Simulation summary

[optB88-vdW//rev-vdW-DF2] OH* + * → H* + O* on Mo(110), with * a surface site (remark: the same calculation in rev-vdW-DF2 missed its lab check): barrier height from the adsorbed reactant to the transition state = 0.70 eV